Task: estimate the r2SCAN+rVV10 result for OH on an outer site of N in free-standing monolayer MoSi2N4 (remark: not checked against measurements).
Answer: formation energy when neutral (from O2 gas, H2 gas and N2 gas) 0.02 eV

Q: What does LAK on r2SCAN geometries give for an O atom (bonded to 2 In and 1 Zn; 3.71 Å from the defect) at an O vacancy holding one H (charge +1; as H on metal; the missing O was bonded to 2 In and 1 Zn; nearest metals In at 1.9 Å, In at 2.2 Å, Zn at 3.0 Å, Ga at 3.2 Å and In at 3.7 Å) in amorphous InGaZnO_x (In/Ga/Zn molar ratio 3/1/1) (remark: such values missed their lab check; a learned potential made the glass; includes a lasting rearrangement of the glass)?
A: The C_Q(¹⁷O) is 4.09 MHz.

Q: What does PBEsol give for a single copper adatom on Ru(0001) whose surface layer is a quarter Al (remark: not checked against measurements; the added element's arrangement is assumed)?
A: The surface migration energy by the hopping mechanism, easiest direction is 0.325 eV.

Q: What does r2SCAN+rVV10 give for a 4-atom nickel cluster supported on monolayer HfS$_{2}$ in the 1T phase (most stable flat-lying geometry)?
A: The minimum intra-cluster Ni-Ni bond length is 2.35 Å, the shortest distance to a surface S atom is 2.08 Å, the cluster charge by Bader (QTAIM) partitioning is 0.60 e, the net spin magnetization of the cluster by Hirshfeld partitioning is 0.0 Bohr magnetons and the E$_{adh}$ (vs. isolated cluster at its as-adsorbed geometry, positive if bound) is 9.98 eV.

Q: What does rev-vdW-DF2 give for SiHN(CH$_{3}$)$_{2}$/Mo(321)?
A: The minimum adsorbate–surface N–Mo distance is 2.38 Å, the minimum adsorbate–surface Si–Mo distance is 2.45 Å, the minimum adsorbate–surface H–Mo distance is 1.88 Å, the longest C-N bond length in the adsorbate is 1.48 Å, the d_N–Si of the adsorbed species is 1.82 Å and the d_Si–H of the adsorbed species is 1.70 Å.

Q: What does optB88-vdW//rev-vdW-DF2 give for Ni(acac)2 adsorbed on Ni/Si-terminated NiSi(111) precovered with 2.6 H per nm² (1.54 nm² cell, acac: acetylacetonate) (remark: the same calculation in rev-vdW-DF2 missed its lab check on clean surfaces; it binds differently on the clean surface)?
A: The change in adsorption energy relative to the clean surface (positive = weaker binding) is 0.39 eV.

Task: estimate the rev-vdW-DF2 result for dissociation of adsorbed SiH$_{2}$Cl into SiHCl* and H* on Si-terminated Mo$_{3}$Si(110) (remark: this method missed its lab check).
Answer: E$_{a}$ from the adsorbed reactant 0.12 eV

Q: What does ωB97M-V//ωB97X-D3(BJ) give for gaseous ZnMeF (name: fluoro(methyl)zinc) (remark: not checked against measurements; the ion is at best metastable; a dipole-bound anion wouldn't show in this basis)?
A: The adiabatic electron affinity (AEA) is -0.06 eV.

Task: estimate the r2SCAN+rVV10 result for the etch step HCl(g) → Cl (on 2 Zn) + H (on 1 O) (HCl splitting its H-Cl bond, starting over In and O) on clean amorphous InGaZnO$_{4}$ surface (surface unit cell of 1.16 nm²) (remark: not checked against measurements; no saddle was found; one patch of a glass that a learned potential made).
Answer: transition-state energy relative to the initial state of the path 0.00 eV

Task: estimate the CCSD(T)//ωB97X-D3(BJ) result for the gas-phase dissociative ionization e⁻ + SeCl(OMe) → Se(OMe) + Cl⁺ + 2 e⁻ (remark: not checked against measurements).
Answer: thermochemical onset at 0 K 15.52 eV

Task: estimate the transition-state theory on RPBE with r2SCAN+rVV10's prefactor result for an isolated Ir adatom at an Zn-alloyed A-type step edge on Ir(111) (Zn in alternate edge sites) (remark: the same calculation in r2SCAN+rVV10 missed its lab check on barriers; the adatom is metastable, as it's lower once it enters or rearranges the surface; the added element's arrangement is assumed; the prefactor is assumed, and may be tenfold off).
Answer: interlayer mass-transport rate per path, exchange mechanism, downward, at 25 °C 4.9e+10 s⁻¹ and interlayer mass-transport rate per path, exchange mechanism, downward, at 100 °C 1.1e+11 s⁻¹

Q: What does PBEsol at r2SCAN's lattice give for the complex formed by silicon on the carbon site and silicon-site vanadium in 4H-CSi (4H polytype, charge +2, Cs symmetry, local vibrational mode: the highest of 5, mainly a stretch of C-Si) (remark: may lie within the host's longitudinal optical band)?
A: The harmonic wavenumber is 973 1/cm.

Q: What does LAK on r2SCAN geometries give for a Ga atom (bonded to 4 O; 3.70 Å from the defect) at an O vacancy holding one H (charge +1; as H on metal; the missing O was bonded to 2 Ga and 1 Zn; nearest metals Ga at 1.8 Å, Ga at 2.1 Å, Ga at 3.2 Å, Zn at 3.4 Å and Zn at 3.4 Å) in amorphous InGaZnO_x (In/Ga/Zn molar ratio 1/1/2) (remark: such values missed their lab check; a learned potential made the glass; includes a lasting rearrangement of the glass)?
A: The ⁷¹Ga quadrupolar coupling constant C_Q is 10.1 MHz.

Task: estimate the ωB97X-D3(BJ) result for gaseous InMeBr2⁺ (doublet, cation of: dibromo(methyl)indium).
Answer: R_In–C 2.095 Å, In–Br distance (center to ligand) 2.506 Å, Br–In–Br angle 71 °, Br-In-C bond angle (min.) 144 ° and widest angle at indium between In–Br and In–C bonds 145 °

Q: What does r2SCAN + Landauer transport give for the Σ5 (210)[001] symmetric tilt grain boundary in CsCl-type IrAl (remark: this method missed its lab check on pure metals' clean boundaries; may not be converged)?
A: The AR is 10.2 fΩ m², the average reflection probability R is 76.1 % and the area-normalised Landauer conductance, G/A is 0.07469 ×10¹⁵ S/m².

Task: estimate the LDA result for polar orthorhombic (Pca21) Hf0.5Zr0.5O2 with Y on 6.25% of the cation sites and compensating vacancies on 1.56% of the O sites (clamped to the polar phase's (111) plane at +1% biaxial strain, in its own lowest orientation, one quasi-random Hf15Zr15Y2O63 cell) (remark: not checked against measurements).
Answer: energy referenced to the polar Pca21 film 0.0 meV per formula unit

Task: estimate the HSE06 ΔSCF on r2SCAN+rVV10 geometries result for a surface Si atom (bonded to 4 Si; 0.8 Å below the surface's top heavy atom; one of 9 alike) of Si(111), with one H on each top Si atom.
Answer: Si 2p3/2 CEBE (vs. vacuum, calibrated to one measured line) 104.06 eV and Si 2p3/2 binding energy shift relative to the substrate peak 0.00 eV

Task: estimate the r2SCAN result for one extra K atom in carbon-doped silicon oxide (SiCOH) with a 1:3 methyl-to-Si ratio (+1 charge state, average over supercells) (remark: the glass is a bond-switching model).
Answer: Bader charge of K at the transition state of migration 0.91 e, net spin moment at the transition state of migration 0 Bohr magnetons, d$_{NN}$(K) at the migration transition state 2.58 Å and strain energy of the amorphous host at the migration saddle point 0.38 eV

Q: What does r2SCAN give for an H atom (neighbours In at 1.86 Å (which has 5 O), In at 1.93 Å (5 O); nearest O at 2.47 and 2.51 Å) at an O vacancy holding one H (charge 0; as H on metal; the missing O was bonded to 3 In; nearest metals In at 1.6 Å, In at 2.1 Å, In at 2.4 Å, In at 3.1 Å and In at 3.8 Å) in amorphous In$_{2}$O$_{3}$ (remark: a learned potential made the glass; this form is never the stable one in HSE06)?
A: The s-projected atomic spin population (PAW sphere) is 0.003 electrons.

Q: What does r2SCAN+rVV10 give for a shorted capacitor of wurtzite GaN (0001) between Cr(110) electrodes (8 cation planes thick, bcc Cr strained to fit the film, single domain) (remark: not checked against measurements)?
A: The average out-of-plane polar displacement of cations relative to anions in the bulk is 0.64 Å.

Q: What does B2GP-PLYP-D3(BJ)//ωB97X-D3(BJ) give for the gas-phase reaction e + MoF$_{2}$Cl$_{3}$ → MoF$_{2}$Cl$_{2}$ + Cl⁺ + 2e (remark: not checked against measurements)?
A: The thermochemical onset at 0 K is 15.26 eV.

Q: What does r2SCAN+rVV10 give for the reaction Si-C + H2O → Si-OH + H-C of one molecule with one Si-C bond in a-SiBCN (8 at.% H, Si$_{28}$B$_{24}$N$_{54}$C$_{8}$H$_{10}$ supercell) (scissile bond of 1.93 Å chosen to give a low-energy transition structure, attacked Si center bearing 3 N and 1 C, departing C bearing 2 B and 2 Si, angled 95°, 112° and 129° from that bond) (remark: the glass is a bond-switching model; this glass's gap and easiest reactions may be those of defects)?
A: The ZPE correction to the energy of the reactant complex (relative to the isolated molecule and pristine glass) is 0.12 eV and the ZPE-corrected minus uncorrected reaction energy (both measured from the free gas and the empty glass) is 0.11 eV.

Task: estimate the rev-vdW-DF2 with HSE06 band edges result for interstitial nickel (Ni$_{i}$) in rhombohedral MoS$_{2}$ (Δμ$_{i}$ = 0 for all elements, relative to the elemental phases) (remark: a lower state may be missing; not checked against measurements).
Answer: E$_{form}$ (E$_{F}$ at midgap) 0.44 eV and ground-state defect charge for E$_{F}$ − E$_{V}$ = E$_{g}$/2 0.00 e

Task: estimate the r2SCAN+rVV10//rev-vdW-DF2 result for Mo(NH)(CO)$_{2}$(ad) → MoN(CO)$_{2}$(ad) + H(ad) on β-Mo$_{2}$N(001) (Mo/N-terminated) (remark: the same calculation in rev-vdW-DF2 missed its lab check).
Answer: E$_{a}$ from the adsorbed reactant 1.00 eV